Simulation summary

CsCl-type LaAg (Pm-3m), (110) surface, 15.9 Å film; HSE06; computed VBM–CBM gap 0.00 eV; vs experimental value: bulk LaAg (Pm-3m): band gap = 0 eV (a metal, no gap)
RuIr2Co (I-4m2), Mn substituting for Ir (site 1 of 2), 1 in 16; mBEEF (remark: doubtful); total spin magnetic moment of the cell 18.93 μB